1. alpha-gallium sesquioxide (R-3c), Zn interstitial, net charge +2 e: r2SCAN on-site IFC of Zn (softest axis) 11.3 eV/Å², middle eigenvalue of the on-site force-constant matrix of Zn 11.3 eV/Å², on-site force constant of Zn along the stiffest direction 22.5 eV/Å²
2. a bilayer of GaSe-type Ga2SeTe (Te-Ga-Ga-Se from the bottom) on SnSe2 midway between AbC AccA and AbC BaaB stacking, sites lettered from the bottom, anions in capitals, strained to a common lattice: r2SCAN+rVV10 (remark: not checked against measurements; rough, as the gap is nearly or fully closed) energy relative to AbC AccA stacking 23.51 meV per unit cell, distance from the top atomic plane of the lower layer to the bottom atomic plane of the upper layer 3.480 Å, electrostatic potential of the top vacuum region relative to the bottom one -128.4 mV